Simulation summary

compound & case & functional & net Bader charge on Cd in the ground state [e] & defect-induced change in the Bader charge on cadmium [e] \\
\hline
CdTe & Os at the Cd position, charge +2, atom: Cd with 4 Te at 2.81 to 2.98 Å, 4.6 Å from the defect & r2SCAN & 0.59 & -0.01 \\